First-principles data

## rock-salt ErP, dilute F at the P position
r2SCAN results
heat of solution at saturation: 0.04 eV